Relaxed structures from a DFT study of Re at the Σ3 (112)[1-10] symmetric tilt grain boundary in fcc Cu

They can include metastable forms and reference structures, such as a clean host or a free molecule. Learned potentials proposed many of the starting structures, and made any amorphous part.

A periodic cell (Cu231Re), relaxed in r2SCAN with the first 20 atoms held:
232
Lattice="5.0567 6.1932 0 -5.0567 6.1932 0 0 0 42.5377" pbc="T T T"
Cu 0 0.061 0.922
Cu -1.264 4.151 0.874
Cu 1.264 4.15 0.874
Cu -2.528 6.254 0.922
Cu 0 6.254 0.922
Cu 2.528 6.254 0.922
Cu -1.264 10.344 0.874
Cu 1.264 10.344 0.874
Cu -2.529 3.63 40.982
Cu 0 3.63 40.982
Cu 2.529 3.63 40.982
Cu 0 9.823 40.982
Cu -3.793 5.758 41.424
Cu -1.264 5.758 41.424
Cu 1.264 5.758 41.424
Cu 3.793 5.758 41.424
Cu -1.264 1.926 42.401
Cu 1.264 1.926 42.401
Cu -1.264 8.119 42.401
Cu 1.264 8.119 42.401
Cu 0.001 2.332 2.024
Cu -2.527 8.525 2.023
Cu 0.001 8.525 2.023
Cu 2.53 8.525 2.021
Cu -3.79 6.588 2.958
Cu -1.263 6.588 2.959
Cu 1.266 6.588 2.959
Cu 3.793 6.588 2.959
Cu -2.526 4.504 3.231
Cu 0.003 4.504 3.228
Cu 2.531 4.503 3.229
Cu 0.002 10.697 3.227
Cu -1.263 2.548 4.206
Cu 1.266 2.548 4.206
Cu -1.262 8.742 4.206
Cu 1.267 8.741 4.206
Cu 0.002 0.505 5.028
Cu -2.527 6.698 5.031
Cu 0 6.698 5.029
Cu 2.53 6.698 5.031
Cu -1.263 4.634 5.546
Cu 1.265 4.634 5.548
Cu -1.264 10.828 5.547
Cu 1.263 10.827 5.545
Cu 0 2.604 6.392
Cu -2.528 8.797 6.393
Cu 0.001 8.798 6.392
Cu 2.529 8.796 6.393
Cu -3.794 6.729 7.155
Cu -1.265 6.729 7.155
Cu 1.261 6.728 7.152
Cu 3.794 6.728 7.152
Cu -2.531 4.669 7.789
Cu -0.003 4.67 7.795
Cu 2.526 4.67 7.795
Cu -0.003 10.863 7.795
Cu -1.267 2.618 8.578
Cu 1.261 2.619 8.576
Cu -1.267 8.812 8.577
Cu 1.262 8.811 8.578
Cu -0.004 0.554 9.317
Cu -2.532 6.745 9.315
Cu -0.004 6.747 9.317
Cu 2.525 6.745 9.308
Cu -3.798 4.688 10.004
Cu -1.27 4.687 10.003
Cu 1.259 4.687 10.008
Cu 3.787 4.687 10.008
Cu -0.004 2.631 10.766
Cu -2.534 8.822 10.763
Cu -0.006 8.824 10.766
Cu 2.523 8.825 10.763
Cu -3.799 6.763 11.493
Cu -1.27 6.763 11.492
Cu 1.263 6.762 11.487
Cu 3.781 6.762 11.487
Cu -2.536 4.702 12.197
Cu -0.006 4.702 12.2
Cu 2.521 4.696 12.204
Cu -0.009 10.895 12.2
Cu -1.273 2.643 12.953
Cu 1.257 2.643 12.963
Cu -1.272 8.836 12.963
Cu 1.258 8.836 12.953
Cu -0.018 0.584 13.665
Cu -2.537 6.775 13.671
Cu 0 6.777 13.666
Cu 2.52 6.768 13.674
Cu -3.804 4.71 14.382
Cu -1.273 4.71 14.381
Cu 1.252 4.714 14.395
Cu 3.785 4.714 14.395
Cu -0.018 2.657 15.161
Cu 2.518 8.836 15.15
Cu -2.538 8.854 15.163
Cu -0.002 8.85 15.161
Cu -3.817 6.792 15.833
Cu -1.261 6.792 15.832
Cu 1.259 6.788 15.861
Cu 3.777 6.788 15.861
Cu -2.539 4.698 16.556
Cu -0.013 4.725 16.569
Cu 2.517 4.721 16.576
Cu -0.009 10.919 16.57
Cu -1.282 2.647 17.392
Cu 1.232 2.678 17.382
Cu 1.262 8.841 17.391
Cu -1.252 8.871 17.382
Cu -0.033 0.599 18.042
Re -2.539 6.789 18.039
Cu 0.013 6.793 18.041
Cu 2.518 6.787 18.04
Cu -3.819 4.682 18.75
Cu -1.261 4.682 18.75
Cu 1.258 4.702 18.749
Cu 3.775 4.702 18.75
Cu -0.011 2.665 19.716
Cu -2.538 8.858 19.708
Cu -0.009 8.858 19.715
Cu 2.519 8.862 19.709
Cu -3.82 6.719 20.2
Cu -1.255 6.718 20.199
Cu 1.264 6.726 20.174
Cu 3.775 6.727 20.175
Cu -1.269 4.368 21.142
Cu 1.259 4.372 21.145
Cu -1.278 10.566 21.145
Cu 1.249 10.562 21.142
Cu -1.275 2.141 22.117
Cu 1.254 2.138 22.141
Cu -1.278 8.331 22.141
Cu 1.251 8.335 22.116
Cu -0.022 0.041 22.24
Cu -2.538 6.222 22.226
Cu 0.002 6.233 22.24
Cu 2.518 6.23 22.228
Cu -2.541 3.942 23.3
Cu -0.013 3.946 23.3
Cu 2.517 3.944 23.306
Cu -0.011 10.14 23.301
Cu -3.805 5.873 24.255
Cu -1.276 5.872 24.255
Cu 1.258 5.871 24.267
Cu 3.774 5.872 24.267
Cu -0.016 1.771 24.501
Cu -2.542 7.96 24.501
Cu -0.011 7.964 24.501
Cu 2.515 7.965 24.49
Cu -1.279 3.719 25.49
Cu 1.25 3.718 25.491
Cu -1.277 9.912 25.492
Cu 1.251 9.913 25.49
Cu -2.541 5.764 26.322
Cu -0.014 5.765 26.323
Cu 2.516 5.762 26.337
Cu -0.012 11.959 26.323
Cu -1.278 1.638 26.828
Cu 1.252 1.637 26.83
Cu -1.276 7.831 26.83
Cu 1.254 7.831 26.827
Cu -2.541 3.669 27.678
Cu -0.013 3.67 27.679
Cu 2.516 3.668 27.678
Cu -0.011 9.863 27.679
Cu -3.802 5.743 28.444
Cu -1.276 5.743 28.444
Cu 1.25 5.743 28.448
Cu 3.785 5.743 28.448
Cu -0.01 1.612 29.079
Cu -2.538 7.805 29.082
Cu -0.008 7.806 29.08
Cu 2.519 7.805 29.082
Cu -1.274 3.666 29.866
Cu 1.255 3.667 29.865
Cu -1.274 9.86 29.865
Cu 1.256 9.86 29.866
Cu -2.537 5.737 30.605
Cu -0.01 5.737 30.607
Cu 2.52 5.737 30.604
Cu -0.006 11.93 30.607
Cu -1.271 1.606 31.296
Cu 1.257 1.606 31.295
Cu -1.271 7.8 31.294
Cu 1.257 7.799 31.296
Cu -2.535 3.667 32.054
Cu -0.007 3.668 32.053
Cu 2.521 3.667 32.053
Cu -0.007 9.861 32.053
Cu -3.798 5.732 32.784
Cu -1.271 5.733 32.784
Cu 1.259 5.733 32.782
Cu 3.786 5.732 32.782
Cu -0.005 1.605 33.491
Cu -2.533 7.797 33.489
Cu -0.005 7.798 33.491
Cu 2.523 7.797 33.491
Cu -1.268 3.667 34.247
Cu 1.26 3.667 34.247
Cu -1.269 9.86 34.247
Cu 1.259 9.86 34.247
Cu -2.532 5.73 34.967
Cu -0.003 5.731 34.965
Cu 2.525 5.73 34.964
Cu -0.004 11.924 34.964
Cu -1.267 1.604 35.677
Cu 1.262 1.604 35.676
Cu -1.268 7.797 35.676
Cu 1.261 7.797 35.677
Cu -2.531 3.667 36.452
Cu -0.002 3.667 36.452
Cu 2.526 3.667 36.452
Cu -0.003 9.86 36.452
Cu -3.795 5.725 37.144
Cu -1.266 5.726 37.144
Cu 1.263 5.726 37.143
Cu 3.791 5.726 37.143
Cu 0 1.604 37.852
Cu -2.529 7.798 37.852
Cu -0.001 7.797 37.851
Cu 2.528 7.798 37.852
Cu -1.265 3.665 38.678
Cu 1.264 3.665 38.679
Cu -1.265 9.859 38.678
Cu 1.264 9.859 38.678
Cu -2.528 5.718 39.306
Cu 0 5.718 39.306
Cu 2.528 5.718 39.306
Cu 0 11.911 39.306
Cu -1.263 1.605 40.012
Cu 1.266 1.605 40.013
Cu -1.263 7.798 40.012
Cu 1.266 7.798 40.012

A periodic cell (Cu231Re), relaxed in r2SCAN with the first 20 atoms held:
232
Lattice="5.0567 6.1932 0 -5.0567 6.1932 0 0 0 42.5377" pbc="T T T"
Cu 0 0.061 0.922
Cu -1.264 4.151 0.874
Cu 1.264 4.15 0.874
Cu -2.528 6.254 0.922
Cu 0 6.254 0.922
Cu 2.528 6.254 0.922
Cu -1.264 10.344 0.874
Cu 1.264 10.344 0.874
Cu -2.529 3.63 40.982
Cu 0 3.63 40.982
Cu 2.529 3.63 40.982
Cu 0 9.823 40.982
Cu -3.793 5.758 41.424
Cu -1.264 5.758 41.424
Cu 1.264 5.758 41.424
Cu 3.793 5.758 41.424
Cu -1.264 1.926 42.401
Cu 1.264 1.926 42.401
Cu -1.264 8.119 42.401
Cu 1.264 8.119 42.401
Cu 0.001 2.326 2.025
Cu -2.527 8.519 2.024
Cu 0.001 8.519 2.024
Cu 2.53 8.519 2.024
Cu -3.791 6.572 2.955
Cu -1.263 6.572 2.955
Cu 1.266 6.572 2.955
Cu 3.794 6.572 2.955
Cu -2.525 4.487 3.242
Cu 0.003 4.487 3.243
Cu 2.531 4.487 3.242
Cu 0.003 10.68 3.242
Cu -1.262 2.52 4.21
Cu 1.267 2.519 4.21
Cu -1.262 8.713 4.21
Cu 1.267 8.713 4.21
Cu 0.001 0.465 5.027
Cu -2.527 6.658 5.027
Cu 0.002 6.658 5.027
Cu 2.53 6.658 5.028
Cu -1.263 4.593 5.559
Cu 1.265 4.593 5.56
Cu -1.264 10.787 5.559
Cu 1.265 10.787 5.559
Cu 0 2.556 6.396
Cu -2.528 8.748 6.396
Cu 0.001 8.749 6.396
Cu 2.529 8.748 6.396
Cu -3.794 6.676 7.154
Cu -1.265 6.676 7.155
Cu 1.263 6.676 7.155
Cu 3.792 6.676 7.155
Cu -2.531 4.614 7.801
Cu -0.002 4.614 7.802
Cu 2.526 4.614 7.804
Cu -0.003 10.807 7.802
Cu -1.267 2.558 8.581
Cu 1.262 2.558 8.581
Cu -1.267 8.752 8.581
Cu 1.262 8.751 8.581
Cu -0.003 0.49 9.319
Cu -2.532 6.683 9.317
Cu -0.004 6.683 9.319
Cu 2.525 6.683 9.317
Cu -1.268 4.621 10.01
Cu 1.259 4.621 10.013
Cu -1.268 10.814 10.013
Cu 1.259 10.814 10.01
Cu -0.004 2.56 10.768
Cu -2.533 8.753 10.768
Cu -0.005 8.753 10.768
Cu 2.524 8.752 10.769
Cu -3.797 6.688 11.496
Cu -1.27 6.688 11.496
Cu 1.259 6.689 11.496
Cu 3.787 6.688 11.496
Cu -2.535 4.624 12.2
Cu -0.008 4.624 12.206
Cu 2.522 4.623 12.205
Cu -0.005 10.817 12.207
Cu -1.27 2.561 12.961
Cu 1.258 2.561 12.961
Cu -1.271 8.754 12.961
Cu 1.256 8.755 12.961
Cu -0.008 0.5 13.678
Cu -2.536 6.69 13.68
Cu -0.008 6.693 13.678
Cu 2.521 6.691 13.678
Cu -1.276 4.626 14.388
Cu 1.255 4.625 14.389
Cu -1.272 10.818 14.388
Cu 1.259 10.819 14.388
Cu -0.009 2.564 15.168
Cu -2.537 8.753 15.165
Cu -0.009 8.758 15.168
Cu 2.519 8.756 15.162
Cu -3.802 6.697 15.858
Cu -1.274 6.697 15.858
Cu 1.254 6.697 15.855
Cu 3.783 6.697 15.854
Cu -2.539 4.625 16.571
Cu -0.014 4.63 16.558
Cu 2.518 4.624 16.56
Cu -0.007 10.823 16.558
Cu -1.279 2.563 17.388
Cu 1.252 2.566 17.39
Cu -1.274 8.758 17.39
Cu 1.256 8.757 17.389
Cu -0.011 0.514 18.022
Cu -2.54 6.704 18.022
Cu -0.012 6.708 18.023
Cu 2.517 6.705 18.017
Cu -1.273 4.621 18.73
Cu 1.248 4.629 18.716
Cu -1.272 10.822 18.716
Cu 1.249 10.815 18.73
Cu -0.017 2.601 19.69
Cu -2.542 8.785 19.668
Cu -0.008 8.794 19.69
Cu 2.516 8.79 19.703
Cu -3.811 6.665 20.139
Cu -1.271 6.666 20.14
Cu 1.25 6.671 20.138
Cu 3.782 6.669 20.138
Cu -1.281 4.301 21.116
Cu 1.244 4.283 21.1
Cu -1.27 10.474 21.101
Cu 1.255 10.494 21.116
Cu -1.279 2.084 22.142
Cu 1.25 8.276 22.145
Cu 1.237 2.051 22.152
Cu -2.542 6.156 22.166
Cu -0.007 6.153 22.166
Cu 2.516 6.184 22.165
Cu -1.266 8.243 22.155
Cu -0.019 12.346 22.167
Cu -2.542 3.925 23.293
Cu -0.036 3.922 23.298
Re 2.515 3.924 23.311
Cu 0.009 10.114 23.298
Cu -3.805 5.888 24.214
Cu -1.28 5.889 24.213
Cu 1.236 5.925 24.232
Cu 3.794 5.926 24.233
Cu 2.514 7.991 24.538
Cu -0.003 1.796 24.559
Cu -2.543 7.946 24.612
Cu -0.026 7.989 24.561
Cu -1.284 3.767 25.497
Cu 1.239 3.773 25.527
Cu -1.267 9.966 25.528
Cu 1.256 9.961 25.497
Cu -2.543 5.828 26.306
Cu -0.022 5.835 26.305
Cu 2.515 5.837 26.312
Cu -0.005 12.028 26.306
Cu -1.274 1.701 26.855
Cu 1.248 1.699 26.884
Cu -1.274 7.892 26.885
Cu 1.248 7.895 26.854
Cu -2.541 3.737 27.687
Cu -0.022 3.745 27.7
Cu 2.516 3.74 27.7
Cu -0.003 9.938 27.7
Cu -3.802 5.81 28.447
Cu -1.278 5.809 28.446
Cu 1.252 5.81 28.441
Cu 3.781 5.81 28.442
Cu -0.013 1.677 29.104
Cu -2.539 7.868 29.11
Cu -0.008 7.87 29.104
Cu 2.518 7.867 29.094
Cu -1.28 3.728 29.88
Cu 1.253 3.729 29.878
Cu -1.273 9.922 29.878
Cu 1.26 9.922 29.88
Cu -2.537 5.793 30.612
Cu -0.009 5.793 30.609
Cu 2.519 5.792 30.611
Cu -0.009 11.987 30.609
Cu -1.273 1.658 31.305
Cu 1.256 1.659 31.311
Cu -1.272 7.852 31.311
Cu 1.257 7.852 31.305
Cu -2.536 3.716 32.069
Cu -0.009 3.718 32.06
Cu 2.52 3.716 32.063
Cu -0.007 9.911 32.06
Cu -3.799 5.777 32.789
Cu -1.271 5.778 32.79
Cu 1.257 5.778 32.789
Cu 3.786 5.778 32.789
Cu -0.007 1.647 33.497
Cu -2.534 7.839 33.503
Cu -0.005 7.84 33.498
Cu 2.522 7.84 33.498
Cu -1.268 3.705 34.257
Cu 1.258 3.705 34.253
Cu -1.268 9.899 34.254
Cu 1.257 9.898 34.257
Cu -2.533 5.765 34.971
Cu -0.005 5.766 34.971
Cu 2.524 5.765 34.969
Cu -0.004 11.959 34.971
Cu -1.268 1.635 35.682
Cu 1.259 1.635 35.682
Cu -1.266 7.828 35.682
Cu 1.261 7.828 35.682
Cu -2.532 3.694 36.458
Cu -0.003 3.694 36.459
Cu 2.525 3.693 36.456
Cu -0.003 9.887 36.459
Cu -3.794 5.749 37.148
Cu -1.267 5.749 37.148
Cu 1.262 5.749 37.146
Cu 3.79 5.749 37.146
Cu -0.002 1.624 37.855
Cu -2.53 7.817 37.852
Cu 0 7.817 37.855
Cu 2.527 7.817 37.854
Cu -1.265 3.679 38.683
Cu 1.264 3.679 38.682
Cu -1.266 9.872 38.683
Cu 1.263 9.872 38.683
Cu -2.529 5.729 39.308
Cu 0 5.729 39.306
Cu 2.528 5.729 39.307
Cu 0 11.922 39.307
Cu -1.264 1.611 40.014
Cu 1.265 1.611 40.012
Cu -1.264 7.804 40.012
Cu 1.266 7.804 40.014

A periodic cell (Cu231Re), relaxed in r2SCAN with the first 20 atoms held:
232
Lattice="5.0567 6.1932 0 -5.0567 6.1932 0 0 0 42.5377" pbc="T T T"
Cu 0 0.061 0.922
Cu -1.264 4.151 0.874
Cu 1.264 4.15 0.874
Cu -2.528 6.254 0.922
Cu 0 6.254 0.922
Cu 2.528 6.254 0.922
Cu -1.264 10.344 0.874
Cu 1.264 10.344 0.874
Cu -2.529 3.63 40.982
Cu 0 3.63 40.982
Cu 2.529 3.63 40.982
Cu 0 9.823 40.982
Cu -3.793 5.758 41.424
Cu -1.264 5.758 41.424
Cu 1.264 5.758 41.424
Cu 3.793 5.758 41.424
Cu -1.264 1.926 42.401
Cu 1.264 1.926 42.401
Cu -1.264 8.119 42.401
Cu 1.264 8.119 42.401
Cu 0.001 2.33 2.023
Cu -2.527 8.523 2.025
Cu 0.001 8.524 2.025
Cu 2.53 8.523 2.023
Cu -3.791 6.584 2.958
Cu -1.262 6.584 2.957
Cu 1.266 6.584 2.958
Cu 3.794 6.584 2.959
Cu -2.525 4.499 3.233
Cu 0.003 4.499 3.232
Cu 2.532 4.499 3.233
Cu 0.003 10.692 3.233
Cu -1.262 2.541 4.208
Cu 1.266 2.541 4.208
Cu -1.262 8.734 4.211
Cu 1.268 8.734 4.208
Cu 0.002 0.494 5.03
Cu -2.526 6.687 5.03
Cu 0.001 6.687 5.03
Cu 2.53 6.687 5.03
Cu 1.265 4.623 5.55
Cu -1.263 4.623 5.552
Cu -1.263 10.817 5.553
Cu 1.265 10.816 5.551
Cu 0 2.591 6.395
Cu -2.529 8.784 6.395
Cu 0.002 8.784 6.395
Cu 2.53 8.784 6.395
Cu -3.792 6.715 7.156
Cu -1.265 6.714 7.157
Cu 1.263 6.715 7.156
Cu 3.792 6.715 7.156
Cu -2.532 4.655 7.796
Cu -0.001 4.655 7.796
Cu 2.526 4.655 7.798
Cu -0.002 10.848 7.798
Cu -1.266 2.603 8.582
Cu 1.261 2.603 8.581
Cu -1.267 8.796 8.577
Cu 1.263 8.796 8.581
Cu -0.003 0.537 9.318
Cu -2.531 6.729 9.32
Cu -0.004 6.73 9.319
Cu 2.525 6.73 9.318
Cu -3.798 4.671 10.011
Cu -1.269 4.67 10.003
Cu 1.259 4.67 10.011
Cu 3.788 4.669 10.009
Cu -0.005 2.611 10.77
Cu -2.533 8.805 10.766
Cu -0.005 8.805 10.765
Cu 2.524 8.804 10.77
Cu -3.799 6.743 11.499
Cu -1.27 6.744 11.498
Cu 1.26 6.743 11.499
Cu 3.787 6.742 11.495
Cu -2.531 4.681 12.198
Cu -0.011 4.681 12.198
Cu 2.522 4.682 12.204
Cu -0.006 10.876 12.203
Cu -1.271 2.617 12.965
Cu 1.255 2.623 12.96
Cu -1.271 8.815 12.956
Cu 1.259 8.816 12.96
Cu -0.009 0.562 13.686
Cu -2.537 6.755 13.679
Cu -0.007 6.754 13.679
Cu 2.522 6.756 13.686
Cu -3.797 4.694 14.383
Cu -1.273 4.685 14.383
Cu 1.25 4.694 14.383
Cu 3.784 4.691 14.387
Cu -0.007 2.632 15.172
Cu -2.54 8.821 15.154
Cu -0.008 8.821 15.154
Cu 2.516 8.825 15.172
Cu -3.799 6.771 15.866
Cu -1.274 6.759 15.854
Cu 1.251 6.771 15.867
Cu 3.783 6.775 15.868
Cu -2.53 4.698 16.561
Cu -0.018 4.698 16.562
Cu 2.51 4.699 16.556
Cu -0.002 10.892 16.555
Cu -1.275 2.643 17.402
Cu 1.261 2.643 17.395
Cu -1.274 8.809 17.364
Cu 1.247 8.835 17.394
Cu 0.005 0.606 18.039
Cu -2.531 6.779 18.036
Cu -0.017 6.779 18.036
Cu 2.504 6.798 18.039
Cu -3.77 4.694 18.725
Cu -1.273 4.695 18.735
Cu 1.225 4.694 18.728
Re 3.784 4.705 18.772
Cu -0.007 2.68 19.717
Cu -2.539 8.846 19.728
Cu -0.01 8.846 19.727
Cu 2.515 8.873 19.716
Cu -3.807 6.723 20.167
Cu -1.274 6.723 20.167
Cu 1.258 6.724 20.168
Cu 3.782 6.77 20.195
Cu -1.276 4.378 21.129
Cu 1.268 4.374 21.133
Cu 1.237 10.566 21.132
Cu -1.276 10.561 21.21
Cu 1.252 2.142 22.138
Cu -1.278 2.164 22.139
Cu 1.249 8.334 22.139
Cu -0.014 0.049 22.227
Cu -2.544 6.229 22.21
Cu -0.008 6.229 22.21
Cu 2.519 6.242 22.227
Cu -1.278 8.325 22.161
Cu -2.548 3.965 23.295
Cu -0.008 3.966 23.295
Cu 2.508 3.952 23.326
Cu -0.007 10.145 23.326
Cu -1.278 5.893 24.246
Cu -3.807 5.89 24.253
Cu 1.251 5.89 24.253
Cu 3.779 5.885 24.26
Cu -0.018 1.786 24.491
Cu -2.545 7.974 24.512
Cu -0.014 7.974 24.513
Cu 2.516 7.979 24.491
Cu -1.279 3.737 25.478
Cu 1.244 3.731 25.497
Cu -1.279 9.927 25.502
Cu 1.255 9.924 25.497
Cu -2.542 5.779 26.317
Cu -0.014 5.779 26.317
Cu 2.512 5.777 26.323
Cu -0.012 11.97 26.323
Cu -1.278 1.653 26.823
Cu 1.249 1.651 26.83
Cu -1.278 7.846 26.837
Cu 1.252 7.844 26.831
Cu -2.537 3.685 27.679
Cu -0.018 3.684 27.679
Cu 2.513 3.685 27.683
Cu -0.012 9.878 27.683
Cu -3.803 5.757 28.445
Cu -1.276 5.759 28.44
Cu 1.251 5.757 28.445
Cu 3.78 5.759 28.445
Cu -0.011 1.626 29.081
Cu -2.54 7.82 29.083
Cu -0.009 7.82 29.082
Cu 2.518 7.819 29.081
Cu -1.275 3.681 29.868
Cu 1.252 3.68 29.866
Cu -1.275 9.873 29.865
Cu 1.256 9.873 29.866
Cu -2.537 5.749 30.604
Cu -0.01 5.749 30.604
Cu 2.519 5.748 30.606
Cu -0.009 11.942 30.606
Cu -1.272 1.618 31.294
Cu 1.256 1.617 31.295
Cu -1.272 7.811 31.293
Cu 1.257 7.81 31.295
Cu -2.537 3.678 32.055
Cu -0.007 3.678 32.055
Cu 2.52 3.677 32.053
Cu -0.008 9.871 32.053
Cu -3.799 5.742 32.783
Cu -1.271 5.742 32.783
Cu 1.257 5.741 32.783
Cu 3.786 5.743 32.783
Cu -0.006 1.613 33.49
Cu -2.534 7.806 33.489
Cu -0.006 7.806 33.489
Cu 2.523 7.806 33.49
Cu -1.27 3.675 34.247
Cu 1.259 3.674 34.248
Cu -1.27 9.869 34.246
Cu 1.258 9.868 34.248
Cu -2.533 5.738 34.965
Cu -0.005 5.738 34.965
Cu 2.524 5.738 34.965
Cu -0.004 11.931 34.965
Cu -1.268 1.611 35.676
Cu 1.261 1.61 35.676
Cu -1.268 7.804 35.676
Cu 1.26 7.804 35.676
Cu -2.532 3.673 36.452
Cu -0.003 3.673 36.452
Cu 2.526 3.673 36.452
Cu -0.004 9.866 36.452
Cu -3.795 5.731 37.143
Cu -1.267 5.731 37.144
Cu 1.262 5.731 37.144
Cu 3.79 5.731 37.142
Cu -0.001 1.609 37.851
Cu -2.529 7.802 37.851
Cu -0.001 7.802 37.851
Cu 2.527 7.802 37.851
Cu -1.265 3.668 38.678
Cu 1.264 3.668 38.678
Cu -1.265 9.862 38.679
Cu 1.263 9.862 38.679
Cu -2.529 5.72 39.306
Cu 0 5.72 39.306
Cu 2.528 5.72 39.306
Cu 0 11.914 39.306
Cu -1.263 1.606 40.012
Cu 1.265 1.606 40.012
Cu -1.263 7.8 40.012
Cu 1.265 7.8 40.012
